With PBE+D3, we obtain for rhombohedral MgSbSe3 (R-3, #148) an orientationally averaged effective hole mass (harmonic average) of 0.905 mₑ.
Calculations on a Zn-for-Al substitution in trigonal Mo4Al2CN (P-3m1, #164) (12.5% Zn) with GGA-PBE (remark: doubtful: the cells may differ in a second way, such as a distortion that only some of them made, so their differences needn't come from the stated change) yield a density of states within about 0.4 eV of the Fermi energy of 0.703 states/eV per atom.
Calculations on monoclinic ordered Ge0.125Si0.875 (C2/m, #12) with r²SCAN yield a unit-cell edge length a of 25.33 Å, a b lattice parameter of 3.866 Å, a unit-cell edge length c of 6.691 Å, a ρ of 2.739 g cm⁻³, an average distance from each atom to its closest neighbor of 2.357 Å and a lattice parameter β (conventional cell) of 95.03 degrees.
With PET-OMat-S (machine-learned potential), we obtain for rock-salt ZnO (Fm-3m) a shear modulus (VRH average) of 56.66 GPa, a Hill Young's modulus EH of 152.1 GPa, an elastic constant C11 of 206.1 GPa, an elastic constant C12 of 137.2 GPa, an elastic constant C44 of 79.07 GPa and a Poisson's ratio (Voigt–Reuss–Hill average) of 0.342. Experimentally, ZnO (P63mc) has a shear modulus of 47 GPa, a Young's modulus of 123.6 GPa (single crystal, 298 K) and a Poisson's ratio of 0.358 (single crystal).
With PET-OMat-S (machine-learned potential), we obtain for IrRhZnGe (F-43m) (remark: without LO-TO splitting) a highest Γ-point phonon frequency of 201 cm⁻¹.
Calculations on a neutral vacancy on the O sublattice (next to 1 Hf and 2 Ti) in monoclinic HfTi2GeO8 (P2/m, #10) (24-atom cell) with GGA-PBE yield a total magnetic moment per cell of 0.001 μB and a maximum site-projected spin moment of 0.368 μB.
Calculations on a Hf-for-Y substitution in AlB2-type yttrium diboride (1 in 8) with GGA-PBE yield a density of states within about 0.4 eV of the Fermi energy of 0.305 states/eV per atom.
Calculations on cubic Rb2ScInF6 (Fm-3m, #225) with GGA-PBE yield a ρ of 3.658 g cm⁻³, an average distance from each atom to its closest neighbor of 2.347 Å, a unit-cell edge length a of 9.312 Å and a mean separation ⟨d⟩ between rubidium and its 12 closest neighbors of 3.306 Å.